Calculated properties

Compound; Functional; Remark; Result
OsTi on amorphous ZrO2; r2SCAN with HSE06 band edges; "a learned potential made the glass; doubtful"; EF − Ev at the interface 3.99 eV
cubic ZnS (110) on a BaSb2O6 (10-12) substrate, coincidence cell 3; r2SCAN+rVV10 with HSE06 band edges; -; "valence band lineup (ZnS measured from BaSb2O6) 2.61 eV; conduction band lineup (ZnS measured from BaSb2O6) 1.15 eV"
YP (100)/GaP (110); r2SCAN+rVV10; this method failed a lab check: work of separation; work of separation 0.649 J m⁻²
Fm-3m GeTe(110) on Fd-3m La2Hf2O7(110); r2SCAN+rVV10 with HSE06 band edges; -; "valence band lineup (GeTe measured from La2Hf2O7) 3.23 eV; conduction band lineup (GeTe measured from La2Hf2O7) -2.40 eV"